DFT results

tetragonal HfO2:Al,V (P42/nmc, 3.12% Al and 3.12% V relative to all cations), stress-free, one quasi-random Hf30AlVO64 cell; LDA (remark: the same calculation in r2SCAN+rVV10 missed its lab check; the tetragonal cell is distorted, and is tetragonal only on average); energy relative to the polar Pca21 phase: 23.5 meV per formula unit
a-InZnO (In:Zn = 2:1), O atom (bonded to 1 In and 2 Zn; to 1 In and 3 Zn without the defect; 2.99 Å from the defect) at two interstitial H from a split H2 (charge 0; as one H on metal and a hydroxyl; the metals nearest to either H are Zn at 1.6 Å, Zn at 1.7 Å, In at 2.6 Å, Zn at 2.6 Å and In at 2.6 Å); r2SCAN (remark: not checked against measurements; a learned potential made the glass; with the core hole its sign may differ); initial-state O 1s binding-energy shift (relative to its element's mean in the defect-free film): -0.27 eV; initial-state O 1s binding-energy shift (relative to the same atom without the defect): -0.44 eV
an extra Co atom in amorphous GeSe, charge 0, mean over cells; r2SCAN+rVV10 on r2SCAN geometries (remark: not checked against measurements; a learned potential made the glass; an electronic state is unsure; a lower path may be missing; charge or spin leaves the guest in some cells); barrier to migrate 10 Å from its lowest site: 1.40 eV
t-ZrO2 (112) slab in vacuum (P42/nmc, 8 cation layers), indexed on a 3.6 × 3.6 × 5.2 Å cell, with 2 H2O taken up on each face per 37 Å² cell; LDA on r2SCAN+rVV10 geometries (remark: the same calculation in r2SCAN+rVV10 missed its lab check; the bare film is only metastable; it may have no barrier to the lower form; only metastable); energy change from the bare film (per H2O taken up, negative if favorable): -2.026 eV
a-InZnO (In:Zn = 1:5), Zn atom (bonded to 4 O; 3.65 Å from the defect) at an O vacancy holding one H (charge -1; as H on metal; the missing O was bonded to 4 Zn; nearest metals Zn at 1.9 Å, Zn at 1.9 Å, Zn at 2.0 Å, Zn at 2.5 Å and In at 3.0 Å); HSE06 on r2SCAN geometries (remark: such values missed their lab check; a learned potential made the glass; it may ionize in a larger cell; metals trap two of the electrons, and in HSE06 such forms are almost never as stable as charge +1); quadrupole coupling C_Q of ⁶⁷Zn: 16.0 MHz
adsorbate-free Ni(111) surface, ordered monolayer of the thiol C12H26S (R-SH → RS* + ½ H2, R = dodecyl), 5.5 molecules per nm², 2 per cell; BEEF-vdW on rev-vdW-DF2 geometries (remark: not checked against measurements; not fully relaxed); reaction energy per molecule (from the uncoated surface and the gas, negative if favourable): -1.90 eV
Cl adsorbed on clean In0.5Ga0.5As(110), coverage 5.5 nm⁻², reaction 1/2 Cl2(g) → Cl(surface), 1.46 nm² cell; RPBE//r2SCAN+rVV10 (remark: r2SCAN+rVV10 missed its lab check on metals; a rebuilt layer, which a real surface needn't reach; the alloy is an ordered stand-in); mean reaction energy (from zero up to this coverage): -1.52 eV; mean reaction energy (from 4.1 per nm² up to this coverage): -1.69 eV
bare β-Ga2O3(010), ordered monolayer of the amine C4H11N (R-NH2 → RNH2*, R = butyl); optB88-vdW on rev-vdW-DF2 geometries (remark: this kind of calculation missed its lab check; at one density or more, includes a rearrangement of the surface); packing density with the lowest energy per molecule (out of 1.46, 2.91 and 4.37): 1.46 molecules/nm²